When LiLu2RuO6 (space group P21/c) (-2.4% uniaxial strain along [010], other dimensions held) is calculated with HISS, the calculated energy band gap is 3.19 eV.
When AlMoB4 (space group P6/mmm) is calculated with HSE06 hybrid DFT, the calculated energy band gap is 0.00 eV.
We ran HSE12 on NaClF2 (space group P6_3/mmc) and found that its calculated energy band gap is 4.77 eV.
When mercury(II) molybdate (HgMoO4) (space group C2/c) is calculated with HSE06 hybrid DFT, the calculated energy band gap is 3.81 eV.
When TiHf2SiO8 (space group Cmm2) is calculated with HSE06 hybrid DFT, the calculated energy band gap is 3.76 eV.
We ran HSE06 hybrid DFT on InGaNBi (space group Pmn2_1) and found that its calculated energy band gap is 0.00 eV.
We ran OFR2 on Ta2Al3Si (space group Fmmm) and found that its calculated energy band gap is 0.00 eV.
We ran DFT (PBEsol) on SrNaTeI (space group R3m) and found that its calculated energy band gap is 2.52 eV.
We ran HSE06 hybrid DFT on RuMo (space group P-6m2) and found that its calculated energy band gap is 0.00 eV. When Mo0.5Ru0.5 (alloy) is measured, the band gap is 0 eV (a metal, no gap).
When Bi4Te4SeS (space group P2/m) is calculated with HISS, the calculated energy band gap is 0.89 eV.
We ran r2SCAN+SOC on ZnAgAu2 (space group P4/mmm) (P = 8 GPa) and found that its calculated energy band gap is 0.00 eV.
When PtKO6I (space group P312) is calculated with r2SCAN0, the calculated energy band gap is 4.88 eV.
We ran HSE06 hybrid DFT on LaLiSe2 (space group P-3m1) and found that its calculated energy band gap is 2.57 eV.
When RbCsGe2F6 (space group Pm) (constrained to the CsKGe2F6 lattice) is calculated with N12, the calculated energy band gap is 3.80 eV.
When epsilon-tungsten semicarbide is calculated with WC, the calculated energy band gap is 0.00 eV. Experiment gives W2C (orthorhombic, Pbcn) a band gap of 0 eV (metallic, no gap).
When mercuric sulfide (HgS) (space group R3m) is calculated with HSE06 hybrid DFT, the calculated energy band gap is 0.43 eV. Experiment gives HgS (hexagonal, P3121) a band gap of 2.0 eV (300 K).
When gallium niobate (GaNbO4) (space group F-43m) (constrained to the AlNbO4 lattice) is calculated with r2SCANh, the calculated energy band gap is 6.52 eV.
When CrVSe2 (space group P-4m2) is calculated with HSE06+D3(BJ), the calculated energy band gap is 0.00 eV.
We ran DD-r2SCANH on Cs2BaCaZnSe4 (space group Cm) and found that its calculated energy band gap is 3.41 eV.
We ran HSE06 hybrid DFT on K3CsCl4 (space group Cmmm) (+3% equibiaxial strain in (010)) and found that its calculated energy band gap is 6.05 eV.
When Pd5ZnAs (space group P4/mmm) is calculated with HSE06 hybrid DFT, the calculated energy band gap is 0.00 eV.
When Fr6O2IBr (space group P-6m2) is calculated with HSE06 hybrid DFT, the calculated energy band gap is 2.34 eV.
We ran HSE06 hybrid DFT on AlGaPSb (space group P-4m2) (P = 6 GPa) and found that its calculated energy band gap is 1.03 eV.
We ran HSE06 hybrid DFT on LiAu3Hf2 (space group P4mm) (constrained to the Hf2Au3Cu lattice) and found that its calculated energy band gap is 0.00 eV.
We ran RS-DDH on zinc blende gallium(III) nitride (space group F-43m) (+3% equibiaxial strain in (110)) and found that its calculated energy band gap is 2.46 eV. Experimentally, unstrained GaN (zincblende, F-43m) has a band gap of 3.3 eV (low temperature).
We ran HISS on SnCd5S4Te2 (space group P3m1) and found that its calculated energy band gap is 1.18 eV.
We ran HSE06 hybrid DFT on Zn2Ca3Ba (space group P4mm) (constrained to the BaSr3Zn2 lattice) and found that its calculated energy band gap is 0.00 eV.
When Zn2Rh3Sr (space group P6/mmm) is calculated with HSE06 hybrid DFT, the calculated energy band gap is 0.00 eV.
We ran DFT (PBEsol) on aluminium sulphide (Al2S3) (space group Cc) and found that its calculated energy band gap is 2.77 eV. Experimentally, Al2S3 (α, P61) has a band gap of 4.1 eV (300 K).
We ran r2SCAN+D4 on delafossite CuAlO2 (space group R-3m) (-0.8% uniaxial strain along [11-20]) and found that its calculated energy band gap is 2.27 eV.
We ran HSE06 hybrid DFT on α-gallia and found that its calculated energy band gap is 4.64 eV. As measured, it has a band gap of 5.1 eV (α, corundum).
We ran evGW0@PBEsol on AlSiP (space group P3m1) (-1.5% [0001] uniaxial strain) and found that its calculated energy band gap is 1.61 eV.